Simulation summary

* HfZrO4 in Pc, vacancy of O next to interstitial H, an ordered alloy, in its lowest form at each charge: DFT-r2SCAN (remark: one charge would lose its carrier to a band; not checked against measurements) transition level above valence band (-2/-3) 4.63 eV, pressure coefficient of the transition level's height above the valence band (-2/-3) 13 meV/GPa, pressure coefficient of the transition level's depth below the conduction band (-2/-3) 0 meV/GPa
* low-density amorphous InGaZnO4 (5.24 g/cm³), Ga atom (with a share of the trapped electrons; neighbours O at 1.87, 1.91 and 1.96 Å; nearest metal Zn at 2.45 Å; 3.39 Å from the defect) at an O vacancy (charge 0; the missing O was bonded to 2 In and 1 Ga; nearest metals In at 2.4 Å, In at 2.5 Å, Ga at 3.1 Å, Ga at 3.4 Å and In at 3.5 Å): DFT-r2SCAN (remark: not checked against measurements; a learned potential made the glass; with the core hole its sign may differ) initial-state Ga 1s binding-energy shift (relative to its element's mean in the defect-free film) -0.25 eV, initial-state Ga 1s binding-energy shift (relative to the same atom without the defect) -0.07 eV
* gaseous GeH3(OSiMe3), name: (trimethylsiloxy)germane: r²SCAN-D4//ωB97X-D3(BJ) (remark: not checked against measurements; the ion is at best metastable) adiabatic electron affinity -0.32 eV, anion vertical detachment energy 1.63 eV
* baddeleyite-type HfO2, Ca-on-Hf substitution, direction-averaged, q = -2, n_def = 1e20 cm⁻³, carrier-phonon scattering not included: r²SCAN + T-matrix and Boltzmann transport (remark: this method missed its lab check on dopants that give free carriers; the defect's scattering is probably a little low; the host's anharmonic force constants fit less well than usual) lattice thermal conductivity at 200 K 17.6 W/(m K), lattice thermal conductivity at 400 K 8.69 W/(m K), lattice thermal conductivity at 600 K 5.98 W/(m K)
* Si, Ga at a substitutional site paired with Ga at a substitutional site, charge 0, atom: Si with 3 Si at 2.34 to 2.37 Å and 1 Ga at 2.36 Å, 2.4 Å from the defect: PBEsol ΔSCF on r²SCAN geometries (remark: such values missed their lab check; one k-point can split like atoms by about 0.3 eV; the frozen core may make Si's shifts 10 to 20% too large) core-level Si 2p binding-energy shift (relative to the perfect crystal) -0.29 eV
* a layer of atomic O on the Al/Ir-terminated IrAl(110) surface, 5.9 O atoms/nm²: r²SCAN+rVV10 on rescaled rev-vdW-DF2 geometries (remark: the same calculation in rev-vdW-DF2 missed its lab check on pure metals) mean adsorption energy per O atom (O taken from gaseous H2O minus H2, negative if exothermic) -0.65 eV
* orthorhombic TiSi2 in Fddd, vacancy on the Si sublattice at the (001)-plane stacking fault, R = 1/4[110], b < a < c setting: DFT-r2SCAN (remark: not checked against measurements) segregation energy (on the site nearest the fault plane, negative if bound) -0.034 eV, segregation energy (on the lowest site near the fault, negative if bound) -0.072 eV
* Y,Ce-codoped polar orthorhombic (Pca2_1) Hf0.5Zr0.5O2 with Y on 12.5% and Ce on 6.25% of the cation sites and compensating vacancies on 3.12% of the O sites, fully relaxed (zero stress), one Hf13Zr13Y4Ce2O62 SQS realization, single ferroelectric domain, Voigt axes 1 ∥ long lattice vector and 3 ∥ P counted from fluorite: r²SCAN+rVV10 (remark: not checked against measurements; the polar phase is strongly distorted; a more distorted form of the stress-free polar phase is lower) piezoelectric constant d31 2.1 pm/V, piezoelectric constant d32 -1.2 pm/V, piezoelectric constant d15 2.4 pm/V, piezoelectric constant d24 12.2 pm/V
* gaseous ScCl2Br, name: bromodichloroscandium: PBE0-D3(BJ)//ωB97X-D3(BJ) (remark: not checked against measurements) vertical ionization energy 10.74 eV, adiabatic ionization energy 10.30 eV, vertical electron affinity 1.69 eV, adiabatic electron affinity 1.92 eV, anion vertical detachment energy 2.20 eV
* clean AlN(10-10), band of the rock of NH2 bonded to Al and N (mixed with the twist of NH2 bonded to Al and N; one mode per cell) at the reacting site after the step N2H4(g) → N2H3* + H* (at two bonded surface atoms (bare Al and bare N)), 1.2 nm² cell: rev-vdW-DF2 (remark: not checked against measurements; the product may have lower forms) infrared intensity (per cell, field normal to the surface) 0.0 km/mol
* protonolysis reaction TaF5 + (CH3)3CNH2 → Ta((CH3)3CNH)F4 + HF in the gas phase: ωB97X-D3(BJ) Ta-N distance (new bond in the first product) 1.94 Å, Ta-N Mayer bond order (new bond in the first product) 1.27, Hirshfeld charge on the Ta in the first product 0.92 e, H-F distance (new bond in the second product) 0.93 Å, H-F Mayer bond order (new bond in the second product) 0.97
* amorphous Ta2O5 with 4.7 OH per nm², HfCl4 adsorbed on a full inhibitor layer of aniline (bound by aniline + OH* → C6H6N* + H2O; 3.9 per nm²), 1.27 nm² cell, gas at 10 Pa: transition-state theory on optB88-vdW//r²SCAN+rVV10 (remark: not checked against measurements; one patch of a glass that a learned potential made; the slab has a lower form; with estimated vibrations) log10 of the equilibrium fractional coverage by the intact molecule, ignoring reactions (250 °C) -6.6
* the gas-phase dissociation HfBr(NMe2) → HfBr + NMe2: B2GP-PLYP-D3(BJ)//ωB97X-D3(BJ) (remark: not checked against measurements; the spin-orbit correction may lower a closed shell slightly too much; spin-contaminated) bond dissociation energy at 0 K 4.27 eV
* a-Al2O3 (7.2 OH/nm²), Nb atom (bonded to 5 Cl, and to O of the surface) of intact adsorbed NbCl5, at a coverage of 0.90/nm²: PBEsol ΔSCF on r²SCAN+rVV10 geometries (remark: not checked against measurements; one small patch, and a learned potential made the glass; the surface is metastable, as it has a lower form; less sure, as electrons probably drifted into a level that the hole pulls down; less sure for a transition metal in a compound) core-level Nb 3d5/2 binding-energy shift (relative to Nb bonded to 5 Cl in gaseous NbCl5) -1.77 eV
* gaseous AsH2(OtBu), name: (tert-butoxy)arsine: PBE0-D3(BJ)//ωB97X-D3(BJ) (remark: not checked against measurements; the ion is at best metastable) adiabatic ionization energy 8.58 eV, adiabatic electron affinity -0.19 eV, anion vertical detachment energy 1.24 eV
* Si in place of Al at the 180° domain wall on (10-10) in wurtzite AlN, the zigzag inversion boundary IDB*, charge +1, one defect per 93 Å² of wall, wall moving held flat: LDA on r²SCAN+rVV10 geometries (remark: not checked against measurements; uncorrected for its images' field, which can attract the wall) barrier for the wall to step through the defect (easier direction) 3.424 eV, barrier for the wall to step through the defect (harder direction) 3.562 eV, highest overall climb for the wall to pass the defect (easier direction) 3.470 eV, highest overall climb for the wall to pass the defect (harder direction) 3.562 eV